Compound  Space group  System  Functional  Remark  Result
(0001) surface of fluorinated α-Al₂O₃, 10.2 F atoms/nm²  -  ligand transfer F* + SiBr4 → Br* + SiFBr3, which hands Br to a top Al atom (originally bonded to 2 O and 2 F), cell area 1.37 nm²  HSE06-D3(BJ)//r²SCAN+rVV10  not checked against measurements; the starting site has a lower form  E_ads before reaction (negative = bound) -0.50 eV; ΔE_rxn (separated reactants → separated products) -0.38 eV; ΔE from separated reactants to adsorbed products, prior to desorption -0.99 eV; desorption energy of the gaseous reaction product 0.61 eV
atomic nitrogen on the bare Nb(110) surface  -  0.81 adsorbates per nm²  RPBE  -  shortest N-Nb bond length between adsorbate and surface 2.03 Å
amorphous In-Ga oxide (In:Ga = 2:1)  -  In atom (bonded to 6 O at 2.15 to 2.20 Å), defect-free, quenched sample 6  DFT (r2SCAN)  such values missed their lab check, which had only other elements; a learned potential made the glass; the sign means little, as η is near 1  ¹¹⁵In C_Q -65 MHz; EFG asymmetry parameter η 0.90
wurtzite GaN with 8.33% Zn and 8.33% Zr on the cation sublattice  -  (0001) thin film, in-plane biaxial strain -2%, one Ga₄₀Zn₄Zr₄N₄₈ quasirandom supercell, homogeneous ferroelectric switching along the path through the planar h-BN-like configuration  DFT (PBEsol)  the same calculation in r2SCAN+rVV10 missed its lab check; real films switch at far lower fields  E_c,int from the path's maximum slope, forward direction 42.1 MV/cm; intrinsic coercive field for backward switching, from the steepest slope of the energy path 40.8 MV/cm
clean C54-TiSi₂(001)  -  surface Ti atom (bonded to 7 Si, and to F of the adsorbate; level with the adsorbate-free surface's top heavy atom) beside reacted SF4 (split into S (on Si and Ti), 3 × F (on Ti) and F (on Si and Ti)), adsorbate coverage of 0.64 per nm²  PBEsol ΔSCF on r²SCAN+rVV10 geometries  its lab check passed, but had no case like this; the thin slab distorts; the surface is metastable, as it has a lower form; its calibration, in a metal, may not carry over; other products may be lower  binding energy of the Ti 2p3/2 photoemission line (zero at the Fermi level, calibrated using one measured line) 453.86 eV
bare TiO₂(110) (rutile)  -  reaction SiH3(NiPr2) → SiH3* + NiPr2* (dissociative adsorption), surface supercell of 1.15 nm²  r²SCAN+rVV10  not checked against measurements; sensitive to the slab's thickness  E_ads before reaction (negative = bound) -1.03 eV; reaction energy relative to the separated reactants -1.68 eV; energy of reaction from isolated reactants to product, at the best site identified -1.87 eV
Si(110), with one H on each top Si atom  -  etch step (*Si)(*SiH)2Si• + SF6(g) → (*Si)(*SiH)2SiF + SF5(g) (the dangling bond taking F from SF6), 1.25 nm² cell  rev-vdW-DF2//r²SCAN+rVV10  not checked against measurements  adsorption energy E_ads before reaction (negative = exothermic) -0.18 eV; ΔE (separated reactants → separated products) -1.65 eV; reaction energy before product desorption (relative to isolated reactants) -1.94 eV; energy required to desorb the volatile reaction product 0.28 eV
gaseous Ge(OH)4  -  name: tetrahydroxygermane  G0W0@ωB97X-D3(BJ)//ωB97X-D3(BJ)  -  E_B of occupied level 7 (numbered from the HOMO, degenerate levels grouped) 17.6 eV; E_B of occupied level 8 (numbered from the HOMO, degenerate levels grouped) 19.9 eV
amorphous sp²-bonded BN  -  reaction B-N + HBr → B-Br + H-N of one molecule with one B-N bond, at one 1.44 Å bond picked for a low transition state, with the attacked B bonded to 3 N, and the leaving N to 3 B at angles of 106° and 112° to the bond  r²SCAN+rVV10  this method missed its lab check on reaction energies; the glass is a bond-switching model; the molecule falls apart with no barrier; the attacked bond doesn't fully break  Δ_rG at 25 °C and gas partial pressures of 1 bar each -0.62 eV; Δ_rG at 400 °C and gas partial pressures of 1 bar each -0.03 eV; Δ_rG at 900 °C and gas partial pressures of 1 bar each 0.73 eV
reaction Si2H6* → 2 SiH3* on Co/Si-terminated CoSi(100) precovered with 0.6 iPr-dad per nm²  -  1.56 nm² cell, iPr-dad: 1,4-diisopropyl-1,4-diazabutadiene  optB88-vdW//rev-vdW-DF2  the same calculation in rev-vdW-DF2 missed its lab check on clean surfaces' barriers; the clean surface's value is doubtful; the clean surface's cell may differ in width  transition-state energy relative to that on the clean surface, both referenced to the gas phase -0.08 eV
diffusion of the O self-interstitial along the (120) twin boundary in monoclinic HfO2  -  q = -2  hybrid DFT (HSE06)  the same calculation in r2SCAN missed its lab check; no finite-size charge correction; may depend on the cell's width  migration energy in the plane, orthogonal to [001] 1.41 eV; lowest activation energy for migration along the boundary minus that in the bulk 0.08 eV
gallium zinc oxide (amorphous, 1 Ga per 1 Zn)  -  Zn atom (bonded to 4 O; 3.11 Å from the defect) at an O vacancy (charge +2; the missing O was bonded to 2 Ga and 1 Zn; nearest metals Zn at 1.5 Å, Ga at 2.1 Å, Ga at 2.9 Å, Zn at 3.1 Å and Ga at 3.3 Å)  DFT (r2SCAN)  such values missed their lab check; a learned potential made the glass; includes a lasting rearrangement of the glass  electric quadrupole interaction constant C_Q(⁶⁷Zn) 18.8 MHz; EFG asymmetry parameter η 0.02
RuO₂(110) surface without adsorbates  -  reaction WF6 → WF5* + F* (dissociative adsorption), surface supercell of 1.18 nm²  rev-vdW-DF2//r²SCAN+rVV10  r2SCAN+rVV10 missed its lab check on barriers; its electronic state is in doubt; r2SCAN+rVV10's magnetism here may be an artefact  activation energy with respect to the adsorbed reactant 0.04 eV; saddle-point energy relative to the separated reactants -1.04 eV; reverse barrier 0.50 eV; energetic span δE, max(E_j − E_i) with state j after state i 0.04 eV
β-ZrF4(100)  -  ligand transfer F* + TiCl4 → Cl* + TiFCl3, which hands Cl to a top Zr atom (originally bonded to 6 F; already with 1 Cl in place of as many F), 1.54 nm² cell  ωB97M-V//r²SCAN+rVV10  not checked against measurements  E_ads before reaction (negative = bound) -0.79 eV; ΔE_rxn (separated reactants → separated products) 0.27 eV; ΔE from separated reactants to adsorbed products, prior to desorption -0.35 eV; desorption energy of the gaseous reaction product 0.62 eV
NiSi₂ (nickel disilicide)  #225  dissolved In, Δμ_i ≤ 0 and vacancy E_f ≥ 0 as the only bounds on the rich limits, no limits from other compounds  DFT (r2SCAN)  not checked against measurements  equilibrium interstitial diffusion activation energy Q in the Ni-rich limit, measured from its lowest-energy site 6.99 eV; equilibrium interstitial diffusion activation energy Q in the Si-rich limit, measured from its lowest-energy site 6.82 eV
the aqueous equilibrium [Sb(OH)6]⁻ + H3PO4 ⇌ [Sb(H2PO4)(OH)5]⁻ + H2O  -  ligand, in any protonation state: phosphate  ωB97M-V/SMD//B3LYP-D4 with 12 explicit outer waters  not checked against measurements, and ωB97M-V/SMD's mean absolute error on binding constants is 2.5 log units  log K_eq at 25 °C 1.7; ΔG°_rxn(25 °C) -9.9 kJ mol⁻¹